First-principles data

Compound; Space group; Theory; Crystallographic density D_x [g cm⁻³]; E_compound − E_competing phases [meV per atom]; Cohesion energy [eV per atom]
Gd₃ScO₆; Cmc2₁; r²SCAN; 7.23; 58; 7.02